orthorhombic HoRhGe in Pnma
functional: DFT (r2SCAN)
absorption of a small sphere in water (400 to 700 nm): 15 μm²/μm³
absorption of a small sphere in water (700 to 1350 nm): 6.6 μm²/μm³

cubic PdP3 in Im-3
functional: DFT (r2SCAN)
absorption of a small sphere in water (400 to 700 nm): 12 μm²/μm³
absorption of a small sphere in water (700 to 1350 nm): 4.4 μm²/μm³

Ca2Ni4AlSn3 in P-4m2
functional: DFT (r2SCAN)
absorption of a small sphere in water (400 to 700 nm): 28 μm²/μm³
absorption of a small sphere in water (700 to 1350 nm): 6.5 μm²/μm³

tetragonal VFe6Sn in P4/mmm
functional: DFT (r2SCAN)
absorption of a small sphere in water (400 to 700 nm): 12 μm²/μm³
absorption of a small sphere in water (700 to 1350 nm): 4.8 μm²/μm³

tetragonal TiMnCo2Ir2Ga2 in P-4m2
functional: DFT (r2SCAN)
absorption of a small sphere in water (400 to 700 nm): 7.6 μm²/μm³
absorption of a small sphere in water (700 to 1350 nm): 3.2 μm²/μm³

HfTiZn2 in P4/mmm
functional: DFT (r2SCAN)
absorption of a small sphere in water (400 to 700 nm): 15 μm²/μm³
absorption of a small sphere in water (700 to 1350 nm): 4.0 μm²/μm³

pyrochlore Yb2Ru2O7
functional: DFT (r2SCAN)
absorption of a small sphere in water (400 to 700 nm): 8.1 μm²/μm³
absorption of a small sphere in water (700 to 1350 nm): 3.8 μm²/μm³

ScCu2AgGa2 in P-3m1
functional: DFT (r2SCAN)
absorption of a small sphere in water (400 to 700 nm): 22 μm²/μm³
absorption of a small sphere in water (700 to 1350 nm): 4.5 μm²/μm³

orthorhombic Li13Cd3 in Amm2
functional: DFT (r2SCAN)
absorption of a small sphere in water (400 to 700 nm): 40 μm²/μm³
absorption of a small sphere in water (700 to 1350 nm): 1.9 μm²/μm³

trigonal Zr10AuBi6 in P-31m
functional: DFT (r2SCAN)
absorption of a small sphere in water (400 to 700 nm): 15 μm²/μm³
absorption of a small sphere in water (700 to 1350 nm): 5.4 μm²/μm³

Y2GaSi2 in C2/m
functional: DFT (r2SCAN)
absorption of a small sphere in water (400 to 700 nm): 14 μm²/μm³
absorption of a small sphere in water (700 to 1350 nm): 5.3 μm²/μm³

Li2BaCd2Ge2 in R-3m
functional: DFT (r2SCAN)
absorption of a small sphere in water (400 to 700 nm): 14 μm²/μm³
absorption of a small sphere in water (700 to 1350 nm): 4.8 μm²/μm³

Ca2Ag2In in P4/mbm
functional: DFT (r2SCAN)
absorption of a small sphere in water (400 to 700 nm): 33 μm²/μm³
absorption of a small sphere in water (700 to 1350 nm): 5.3 μm²/μm³

orthorhombic Sc6Zn5Ge in Cmmm
functional: DFT (r2SCAN)
absorption of a small sphere in water (400 to 700 nm): 16 μm²/μm³
absorption of a small sphere in water (700 to 1350 nm): 4.2 μm²/μm³

cubic Mn2Co6C in Fm-3m
functional: DFT (r2SCAN)
absorption of a small sphere in water (400 to 700 nm): 11 μm²/μm³
absorption of a small sphere in water (700 to 1350 nm): 5.8 μm²/μm³

monoclinic Cu3Ag2Au4 in C2/m
functional: DFT (r2SCAN)
absorption of a small sphere in water (400 to 700 nm): 32 μm²/μm³
absorption of a small sphere in water (700 to 1350 nm): 1.1 μm²/μm³

tetragonal Ba2Ag4Zn3Sn in P-4m2
functional: DFT (r2SCAN)
absorption of a small sphere in water (400 to 700 nm): 25 μm²/μm³
absorption of a small sphere in water (700 to 1350 nm): 4.0 μm²/μm³

tetragonal RuRh6Zn in P4/mmm
functional: DFT (r2SCAN)
absorption of a small sphere in water (400 to 700 nm): 7.1 μm²/μm³
absorption of a small sphere in water (700 to 1350 nm): 1.5 μm²/μm³

tetragonal La2Pd2In in P4/mbm
functional: DFT (r2SCAN)
absorption of a small sphere in water (400 to 700 nm): 19 μm²/μm³
absorption of a small sphere in water (700 to 1350 nm): 6.9 μm²/μm³

tetragonal LaPd2Sb2 in P4/nmm
functional: DFT (r2SCAN)
absorption of a small sphere in water (400 to 700 nm): 18 μm²/μm³
absorption of a small sphere in water (700 to 1350 nm): 7.9 μm²/μm³

cubic Ra2LaPtO6 in Fm-3m
functional: DFT (r2SCAN)
absorption of a small sphere in water (400 to 700 nm): 2.1 μm²/μm³
absorption of a small sphere in water (700 to 1350 nm): 4.7 μm²/μm³

orthorhombic CaIrAl4 in Pmma
functional: DFT (r2SCAN)
absorption of a small sphere in water (400 to 700 nm): 10 μm²/μm³
absorption of a small sphere in water (700 to 1350 nm): 5.5 μm²/μm³

tetragonal CaLaAg2 in P4/mmm
functional: DFT (r2SCAN)
absorption of a small sphere in water (400 to 700 nm): 32 μm²/μm³
absorption of a small sphere in water (700 to 1350 nm): 6.5 μm²/μm³

ScPd4Cu in Cmmm
functional: DFT (r2SCAN)
absorption of a small sphere in water (400 to 700 nm): 13 μm²/μm³
absorption of a small sphere in water (700 to 1350 nm): 5.2 μm²/μm³